formula; system; theory; remark; energy to move a solute from an interstitial site in bulk CuAl2 to the CuAl2 fracture surface (negative if bound) [eV]
H interstitial at the coincidence-site interface between θ-CuAl2(001) (Al-terminated) and WC-type TaN(0001) (Ta-terminated); one solute atom per 1.08 nm², with TaN strained 0.1% and -3.7% to fit a 3:15 surface-cell match at 15° rotation; DFT (r2SCAN); "not checked against measurements; an idealized interface, with no sites tried inside the TaN; the host has moments that may be an artifact; the conductor would break within itself first; the fracture surfaces are metastable"; -0.72